Formula; Symmetry; Theory; Result
NbWIr₂; No. 47; r2SCAN meta-GGA; "states at Fermi level with spin-orbit coupling 0.66 per eV per atom; cohesive energy with spin-orbit coupling 7.11 eV/atom"
Ba₂CaSbO₆; No. 148; r2SCAN meta-GGA; states at Fermi level with spin-orbit coupling 0.54 per eV per atom
Y₅SiBi₂; No. 62; r2SCAN+rVV10; states at Fermi level with spin-orbit coupling 0.70 per eV per atom
Sr4PdBi8; Pmm2; r2SCAN+rVV10; states at Fermi level with spin-orbit coupling 0.34 per eV per atom
HfZr3Fe8; R3m; r2SCAN meta-GGA; "states at Fermi level with spin-orbit coupling 0.58 per eV per atom; cohesive energy with spin-orbit coupling 5.18 eV/atom"
W3Ru3Pt2; Pmmm; r2SCAN meta-GGA; "states at Fermi level with spin-orbit coupling 0.59 per eV per atom; cohesive energy with spin-orbit coupling 6.56 eV/atom"
Y₇Ni₂Te₂; No. 44; r2SCAN meta-GGA; states at Fermi level with spin-orbit coupling 0.67 per eV per atom
La3SbP2; Immm; r2SCAN+rVV10; states at Fermi level with spin-orbit coupling 0.07 per eV per atom
Ta₄RhSi; No. 124; r2SCAN meta-GGA; "states at Fermi level with spin-orbit coupling 0.94 per eV per atom; cohesive energy with spin-orbit coupling 7.10 eV/atom"
CrCu₃Au₁₂; No. 123; r2SCAN meta-GGA; states at Fermi level with spin-orbit coupling 0.33 per eV per atom
Hf2AlSn; P21/m; r2SCAN meta-GGA; states at Fermi level with spin-orbit coupling 0.45 per eV per atom
HfMn2; P63/mmc; r2SCAN meta-GGA; "states at Fermi level with spin-orbit coupling 0.69 per eV per atom; cohesive energy with spin-orbit coupling 4.33 eV/atom"
Bi₂V₃S₆; No. 193; r2SCAN meta-GGA; states at Fermi level with spin-orbit coupling 0.09 per eV per atom
La₆Sn₂N; No. 225; r2SCAN meta-GGA; states at Fermi level with spin-orbit coupling 0.86 per eV per atom
BaPtBiAs; No. 63; r2SCAN+rVV10; states at Fermi level with spin-orbit coupling 0.37 per eV per atom
BaScSn; No. 129; r2SCAN meta-GGA; states at Fermi level with spin-orbit coupling 0.21 per eV per atom